Simulation summary

## fluorinated monoclinic ZrO2(001), with 7.5 bridging F per nm², etch step HCl(g) → Cl (on 1 Zr) + H (on 1 O) (HCl splitting its H-Cl bond, starting over Zr and O), 1.07 nm² cell
r²SCAN+rVV10 results
remark: charges from the smooth valence density
total Bader charge of the atoms that came from the gas (with the products adsorbed): 0.02 e